DFT results

According to harmonic transition-state theory on optB88-vdW//rev-vdW-DF2, the reaction COOH* → COH* + O* on Rh(211) (remark: the same calculation in rev-vdW-DF2 missed its lab check on barriers) has a log10 of the forward rate constant in s⁻¹ (200 °C) of -1.8, a log10 of the forward rate constant in s⁻¹ (300 °C) of 0.7, a log10 of the forward rate constant in s⁻¹ (400 °C) of 2.4 and a log10 of the backward rate constant in s⁻¹ (300 °C, per site at unit coverages) of 0.6. According to harmonic transition-state theory on rev-vdW-DF2, the dissociation of adsorbed CH<sub>3</sub>C into adsorbed CH<sub>3</sub> and adsorbed atomic carbon on the Si-terminated (111) surface of C54 TiSi<sub>2</sub> (remark: this method missed its lab check on barriers) has a log10 of the forward rate constant in s⁻¹ (200 °C) of 0.1, a log10 of the forward rate constant in s⁻¹ (300 °C) of 2.4 and a log10 of the forward rate constant in s⁻¹ (400 °C) of 4.0.